Computed values

PET-OMAD-S (machine-learned potential) run on Au₅Cu₂ [C2/c], (001) facet, d_slab = 3.6 Å finished: γ_surf = 1.33 J/m²
HSE06 hybrid DFT run on Y₂Sb [I4/mmm], substitutional Ge on the Sb site, on 1 of 10 sublattice sites finished: density of states within about 0.4 eV of the Fermi energy = 0.876 states/eV per atom
r2SCAN meta-GGA run on Ta₃W₂Mo [P2/m], (100) facet, d_slab = 8.4 Å finished: WF = 3.87 eV
HSE06 hybrid DFT run on HfRhCuZn [F4̄3m], (110) facet, d_slab = 6.6 Å (remark: doubtful: it includes the strain energy of another functional's geometry) finished: γ_surf = 1.63 J/m²
HISS run on W₂RuNi, (100) film, ~8 Å thick ({110} of the parent tetragonal lattice), outermost Ni replaced by Ir finished: density of states within about 0.2 eV of the Fermi energy = 0.662 states/eV per atom
DFT (PBEsol) run on FeIr₂Pd [R3m], (112̄0) facet, d_slab = 6.7 Å finished: WF = 4.78 eV
HSE06+D3(BJ) run on CuH6N2Br [C2/c] finished: computed maximum gap around the Fermi energy = 3.573 eV, computed highest occupied to lowest unoccupied eigenvalue gap = 3.573 eV
PET-MAD-S 1.6 (machine-learned potential) run on Ta₃WRu₂ [P4/mmm] finished: volume = 16.2 Å3/atom
r2SCAN+SOC run on Pd2Au8Ag [C2/m] finished: density of states within about 0.4 eV of the Fermi energy = 0.307 states/eV per atom
HSE06 hybrid DFT run on Hf₂CN [P4/nmm], (100) facet, d_slab = 6.4 Å finished: density of states within about 0.2 eV of the Fermi energy = 0.377 states/eV per atom
PET-OMat-S+D3(BJ) (machine-learned potential) run on Hg₃SSe₂ [Cmc2₁] finished: ΔEf = -0.16 eV per atom
HSE06 hybrid DFT run on InFeB₂O₆ [R3̄], substitutional Zn on the In site, on 1 of 4 sublattice sites (remark: not the ground state) finished: net spin magnetisation per cell = 19 μ_B, maximum site-projected spin moment = 4.233 μ_B
r2SCAN+SOC run on Pb₅Sn₃SSe₇ [Pm], neutral antisite Pb on the Se sublattice (site 1 of 7), 32 atoms per supercell, pure elements as reference (remark: doubtful: it includes the strain energy of another functional's geometry) finished: E_f = 2.25 eV
DFT (PBEsol) run on BaHfN₂ [P4/nmm], substitutional In on the Hf site, on 1 of 8 sublattice sites (remark: doubtful) finished: net spin magnetisation per cell = 0.225 μ_B, maximum site-projected spin moment = 0.050 μ_B
r2SCAN+D3(BJ)-ATM run on SrGaAlSe₄ [P4/nbm] finished: hole effective mass mh* harmonically averaged over directions = 0.728 mₑ
HSE06 hybrid DFT run on GdSi (gadolinium monosilicide), (010) film, approximately 8 Å thick, with La on the outermost Gd sites finished: net spin moment = 1.99 μB per atom
r2SCAN meta-GGA run on Y2Sc3GaN6 [C2/m], (100) surface, 6.9 Å film finished: γ_surf = 0.94 J/m²
r2SCAN meta-GGA run on KRhTe₂ [R3̄m], neutral antisite Te on the Rh sublattice, 28 atoms/cell finished: mean radial displacement of the defect's first coordination shell (positive outward) = 0.303 angstrom, maximum host-atom displacement = 0.306 angstrom
r2SCAN meta-GGA run on CaScNi₂Al₄ [Amm2], (010) facet, d_slab = 10.0 Å finished: mean nearest-neighbor separation = 2.501 angstrom, film thickness t from the outermost nuclear positions = 8.578 angstrom, minimum interatomic distance = 2.402 angstrom
HSE06 hybrid DFT run on Zr₄CN₃ [P1̄], substitutional B on the C site, on 1 of 4 sublattice sites (remark: doubtful: it includes the strain energy of another functional's geometry) finished: ΔE_sub = 0.88 eV
r2SCAN+D3(BJ) run on Ca₂HfThBr₁₂ [Pmm2] finished: volume = 28.4 Å3/atom
WC run on MnCo₆P₄ [P6̄m2], substitutional Ni on the Co site (11-fold site), dopant: Ni, 16.7% finished: density of states within about 0.4 eV of the Fermi energy = 0.558 states/eV per atom, spin polarisation near the Fermi level = -26.66 %, net spin magnetisation per cell = 3.737 μ_B, maximum site-projected spin moment = 3.426 μ_B
DFT (PBEsol) run on TiSb2P2 [Amm2] finished: average distance d_avg from Sb to the 2 nearest atoms = 2.616 angstrom
r2SCAN meta-GGA run on RuTlF₆ [R3̄m], (112̄0) facet, d_slab = 7.7 Å finished: EA = 6.74 eV